First-principles data

| Formula | Space group | System | Functional | Result |
|---|---|---|---|---|
| Nb₃VAu₄ | I4/mmm, no. 139 | - | DFT (r2SCAN) | N(E) within ~0.4 eV of E_F 0.759 states/eV per atom; spin polarization around the Fermi energy -6.22 %; Γ-point frequency of the computational cell's topmost phonon branch 204.7 cm-1; maximum site-projected spin moment 1.852 μB |
| CaAlSi | Cmcm, no. 63 | - | optB86b-vdW | formation energy per atom -0.4 eV per atom |
| RhCu₅ | R32, no. 155 | - | DFT (r2SCAN) | formation energy per atom 0.0 eV per atom |
| HfZrNiS₄ | Cm, no. 8 | under biaxial strain of +1% in the (001) plane | DFT (r2SCAN) | total energy per atom referenced to zero strain 2.034 meV atom⁻¹; average in-plane normal stress (+ tensile, − compressive) 1.681 GPa |